[PBEsol] rhombohedral NbKO₃ (space group R3m), +2.4% equibiaxial strain in (112̄0), other strain components zero: E(ε) − E(0) = 11.75 meV per atom, half-trace of the in-plane stress tensor (compression negative) = 5.953 GPa
[PET-OMAD-S (machine-learned potential)] Li₃BrICl (space group Cc), (100)-plane biaxial strain: +0.75%: E(ε) − E(0) = 0.318 meV per atom, half-trace of the in-plane stress tensor (compression negative) = 0.261 GPa
[SevenNet-0+D3(BJ) (machine-learned potential)] Ga₃Al₃InP₄Sb₃ (space group Cm), (001)-plane biaxial strain: -3%: E(ε) − E(0) = 11.75 meV per atom, half-trace of the in-plane stress tensor (compression negative) = -2.637 GPa
[r2SCANh] BiAuCa₂ (space group Fm3̄m), (001)-plane biaxial strain: -1.5%: E(ε) − E(0) = 4.421 meV per atom, half-trace of the in-plane stress tensor (compression negative) = -1.768 GPa
[PET-OMat-S+D3(BJ) (machine-learned potential)] MgB₂SeS₃ (space group Cm), (100)-plane biaxial strain: +0.75%: E(ε) − E(0) = 0.679 meV per atom, half-trace of the in-plane stress tensor (compression negative) = 0.849 GPa
[PBEsol] Y₂La₂O₄TeSe (space group Amm2), +2% equibiaxial strain in (001), other strain components zero: E(ε) − E(0) = 10.07 meV per atom, half-trace of the in-plane stress tensor (compression negative) = 3.982 GPa
[Stillinger-Weber (force field)] ordered Hg₀.₈Zn₀.₂S (space group I4̄m2), +1% axial strain along [100] at fixed cross-section: E(ε) − E(0) = 0.842 meV per atom, σ (uniaxial, tension positive) = 1.105 GPa
[SevenNet-0 (machine-learned potential)] La2CrMoO8 (space group C2), +1% uniaxial strain along [001]: E(ε) − E(0) = 0.278 meV per atom, σ (uniaxial, tension positive) = 0.594 GPa
[LDA] InLiTe₂ (space group P3̄m1), +1.5% uniaxial strain parallel to [112̄0]: E(ε) − E(0) = 0.834 meV per atom, σ (uniaxial, tension positive) = 0.758 GPa
[PET-MAD-S 1.6 (machine-learned potential)] TeO₂ (space group Fdd2), (001)-plane biaxial strain: +1%: E(ε) − E(0) = 1.168 meV per atom, half-trace of the in-plane stress tensor (compression negative) = 1.129 GPa
[PET-OMat-S+D3(BJ) (machine-learned potential)] K₂CsSb (space group Fm3̄m), (001)-plane biaxial strain: -2%: E(ε) − E(0) = 2.364 meV per atom, half-trace of the in-plane stress tensor (compression negative) = -0.477 GPa
[LDA] zinc-blende ZnO, -0.8% uniaxial strain parallel to [110]: E(ε) − E(0) = 0.264 meV per atom, σ (uniaxial, tension positive) = -0.914 GPa
[PBEsol] wurtzite ZnSe (space group P6₃mc), +1% uniaxial strain parallel to [11̄00]: E(ε) − E(0) = 0.364 meV per atom, σ (uniaxial, tension positive) = 0.782 GPa
[LAK] ordered Ga₀.₅Al₀.₅BN₂ (space group R3m), (0001)-plane biaxial strain: -1%: E(ε) − E(0) = 3.792 meV per atom, half-trace of the in-plane stress tensor (compression negative) = -6.048 GPa
[r2SCAN] Ga₂PN (space group P4/mmm), (001)-plane biaxial strain: +2.4% (remark: doubtful): E(ε) − E(0) = 12.43 meV per atom
[MACE-MPA-0+D3(BJ) (machine-learned potential)] ordered Hf₀.₅Zr₀.₅S₂ (space group P3̄m1), (0001)-plane biaxial strain: +0.75%: E(ε) − E(0) = 1.378 meV per atom, half-trace of the in-plane stress tensor (compression negative) = 1.322 GPa